Calculated properties

crystal	space group	system	theory	remark	result
an adlayer of atomic F on Al/Ni-terminated NiAl(110)	-	0.94 nm² cell	rev-vdW-DF2	lies above a mixture of thinner and denser layers in rev-vdW-DF2	eΦ at an adsorbate coverage of 10.7 per nm² 5.72 eV; average QTAIM (Bader) charge per adsorbate at 10.7 nm⁻² -0.88 e
cyclo[C(C(C)(CH))CHCHCCHCH](ads) on Ru(10-11)	-	-	rev-vdW-DF2	this method missed its lab check	energy of formation from CH4(g) and H2(g) 8.02 eV
amorphous oxide with a metal composition of In:Ga:Zn = 1:1:4	-	O atom (bonded to 4 Zn; 2.95 Å from the defect) at interstitial H (charge +1; as a hydroxyl; nearest metals Ga at 2.5 Å, Zn at 2.5 Å, Zn at 2.6 Å, Zn at 2.7 Å and In at 2.8 Å)	r2SCAN	such values missed their lab check; a learned potential made the glass	NQCC C_Q for ¹⁷O 2.87 MHz; η (EFG) 0.08
Ti at the coincidence interface of Cu(111) with Ti(0001)	-	one solute atom per 0.66 nm², matched at 4:3 surface cells, rotated by 30°, Ti strained by -0.6% and -0.6%	r2SCAN	not checked against measurements; an idealized interface, with no sites tried inside the Ti	impurity segregation energy from substitutional solution in bulk copper, energetically most favourable site (negative if bound) -0.11 eV
ZrO2 in its polar orthorhombic Pca2₁ form with Ge replacing 12.5% of the cations, the dopants placed on neighbouring sites	-	stress-free, Zr28Ge4O64 cell, single domain, axis 1 the long one and 3 along the polarization as counted from fluorite	r2SCAN+rVV10	not checked against measurements	stiffness matrix element C11 310 GPa; stiffness matrix element C22 380 GPa; stiffness matrix element C33 377 GPa; stiffness matrix element C23 135 GPa; stiffness matrix element C13 95 GPa; stiffness matrix element C12 132 GPa
Ti2SnC MAX phase	P63/mmc	-	PBEsol	not checked against measurements	specific Sharvin conductance, (0001) plane 0.337 ×10¹⁵ S/m²; specific Sharvin conductance, (10-10) plane 0.633 ×10¹⁵ S/m²; specific Sharvin conductance, (11-20) plane 0.634 ×10¹⁵ S/m²; specific Sharvin conductance, (10-11) plane 0.637 ×10¹⁵ S/m²; ballistic conductance per area, mean over all planes 0.570 ×10¹⁵ S/m²
third transition state in the aqueous cleavage of the In-O bond of In(OH)2(H2O)-OGa(OH)2(H2O) (a cluster model of an oxide of In, Ga, Zn or Sn, such as IGZO or ITO) by oxalic acid	-	3 further explicit waters, etchant at 1 mol/L, a path on which the metal first binds the new group; at this point: In-O breaks	ωB97M-V/SMD//B3LYP-D4	-	Wiberg bond index of the In–O bond to the leaving group 0.05; intrinsic atomic orbital (IAO) charge on the In center 1.63 e; leaving-oxygen IAO charge -0.92 e
amorphous In-Zn mixed oxide with a molar In-to-Zn ratio of 1:5	-	Zn atom (bonded to 4 O at 1.93 to 2.04 Å), defect-free, quenched sample 2	HSE06 on r2SCAN geometries	such values missed their lab check; a learned potential made the glass	C_Q(⁶⁷Zn) -16.2 MHz